2×1-reconstructed clean Si(001), neutral Ga atom on Si's site, slab model with a 2.36 nm² lateral cell by rev-vdW-DF2//r2SCAN+rVV10 (remark: r2SCAN+rVV10 missed its lab check; may include the trapping of the dopant's carrier) -> ΔE_seg (L9 → L1, surface layer), <0 favourable -1.05 eV, ΔE(9→2), negative when favorable -0.47 eV, ΔE_seg (L9 → L3, trough site between dimer rows), <0 favourable -0.31 eV, third-layer segregation energy under a dimer row, referenced to the ninth layer, negative if favourable -0.50 eV, energy change on moving the atom from the ninth to the fourth layer, between dimer rows -0.17 eV, E_seg, 9th → 6th layer (negative if favorable) 0.00 eV
a-SiO₂ with an OH site density of 4.1 sites/nm², reaction O-H* + Hf(MeCp)2Me2 → O-Hf(MeCp)2Me* + CH4 (Hf(MeCp)2Me2 = dimethylbis(methylcyclopentadienyl)hafnium) at a full inhibitor layer of bis(dimethylamino)dimethylsilane (bound by SiMe2(NMe2)2 + H* → SiC4H12N* + C2H7N; 2.1 per nm²), less one molecule per cell,, 10 Pa gas pressure, 1.45 nm² cell by transition-state theory on optB88-vdW//r2SCAN+rVV10 (remark: not checked against measurements; one patch of a glass that a learned potential made; the reference layer relaxed to a lower form; the slab has a lower form; with estimated vibrations) -> base-10 logarithm of the per-site net rate in s⁻¹ at 150 °C, assuming no competing reactions 0.6, base-10 logarithm of the per-site net rate in s⁻¹ at 250 °C, assuming no competing reactions 0.0, base-10 logarithm of the per-site net rate in s⁻¹ at 350 °C, assuming no competing reactions -0.4
BuPO3H2 adsorbed on bare Ru(0001), 0.63 intact molecules per nm² by r2SCAN+rVV10 -> shortest O(adsorbate)-Ru(surface) bond length 2.14 angstrom, largest change in P-O bond length on adsorption 0.032 angstrom, largest change in O-H bond length on adsorption 0.024 angstrom, largest change in C-H bond length on adsorption 0.013 angstrom
N_O defect in amorphous InGaZnO₄, site mean by HSE06 (relaxed in HSE06) (remark: a learned potential made the glass; not checked against measurements, and a related check on crystals missed) -> trap depth Ec − Et (0/1+) 1.04 eV, trap depth Ec − Et (1-/0) 0.87 eV, trap level Et − Ev (1-/1+) 1.58 eV, trap level Et − Ev (0/1+) 1.50 eV, trap level Et − Ev (1-/0) 1.67 eV
Mg/Ti co-substituted wurtzite AlN with cation-site fractions of 25% Mg and 25% Ti, cell relaxed to zero stress, single Al₂₄Mg₁₂Ti₁₂N₄₈ SQS, lowest-energy polarization inversion path found with no imposed uniformity, 48 f.u. by r²SCAN (remark: not checked against measurements; its saddle is one of uniform reversal) -> switching barrier Eb 45.0 meV per formula unit
bixbyite In₂O₃ (Ia3̄, no. 206), Al substitutional on In (Al(In)), charge +1, spin 1/2, on the In site with 6 O at a mean 2.19 Å, about C2 symmetry, nucleus: In with 6 O at 2.13 to 2.25 Å, 4.21 Å from the atom with the most spin, mean of 2 alike by r2SCAN on HSE06 geometries -> quadrupolar coupling constant CQ of ¹¹⁵In -97.5 MHz, site spin magnetisation (Voronoi-cell integration) 0.000 electrons
β-phase Si₃N₄ (0001) surface with areal densities of 6.0 NH₂/nm² and 6.0 NH/nm², band of the symmetric C-H stretch of CH3 bonded to O (3 modes per cell) at the reacting site after the step N-H* + Hf(OMe)4 → N-Hf(OMe)3* + MeOH, computational cell 1.5 nm² in area by r2SCAN+rVV10 (remark: not checked against measurements; the product may have lower forms) -> IIR per cell (E ⊥ surface) 100 km/mol
cation-codoped polar orthorhombic ZrO₂ containing Mg (3.12% of cation sites) and W (3.12% of cation sites), stress-free, Zr₃₀MgWO₆₄ SQS supercell, one configuration by r²SCAN -> mean static dielectric constant at fixed strain 26.9, static relative permittivity εr along the long axis a at constant strain 22.3, static dielectric tensor component ε22 at constant strain 28.9, clamped static relative permittivity along the polar axis c 29.6
gas-phase reaction [InH2Me]2 → 2 InH2Me by PBE0-D3(BJ) (remark: not checked against measurements) -> dissociation enthalpy ΔH at 298 K 100.0 kJ mol⁻¹, ΔS_rxn at 298 K and 1 bar 171 J/(mol K)
decomposition of surface-bound Ti(CH₂) to Ti* and CH₂* on Al-terminated Al₃Ti (110) by harmonic transition-state theory on rev-vdW-DF2 (remark: this method missed its lab check on barriers; the program warned about an electronic state) -> log₁₀ of the forward rate constant kf (s⁻¹) at 200 °C 5.2, log₁₀ of the forward rate constant kf (s⁻¹) at 300 °C 6.6, log₁₀ of the forward rate constant kf (s⁻¹) at 400 °C 7.5, log10 of the backward rate constant in site⁻¹ s⁻¹ at 300 °C and unit coverages 11.4
(In, Ta):Hf₀.₅Zr₀.₅O₂, antipolar orthorhombic Pbca, In/(all cations) = 3.12%, Ta/(all cations) = 3.12%, stress-free, Hf₁₅Zr₁₅InTaO₆₄ SQS supercell, one configuration by LDA (remark: not checked against measurements) -> energy relative to the polar orthorhombic Pca2_1 phase -16.4 meV per formula unit
otherwise clean Si(001)-2×1, reaction Si2H5* → SiH(SiH3)* + H* (decomposition of an adsorbed fragment; the group's H moves to a surface Si atom that is two bonds from its site, and its Si atom bonds to a surface Si atom that is two bonds from its site) at the two atoms of one dimer (Si-Si2H5 and Si-H), 2.36 nm² cell by HSE06-D3(BJ)//r2SCAN+rVV10 (remark: r2SCAN+rVV10 missed its lab check on barriers; a bare dimer is flat rather than buckled in some state; a lower path may exist; its electronic state is in doubt; other bonds change too) -> barrier height 1.19 eV, reverse activation energy 1.70 eV